DFT (r2SCAN) gives SrPdGa2 (#166) a nearest neighbours (Pd–Ga) of 2.57 Å and a nearest neighbours (Sr–Ga) of 3.31 Å.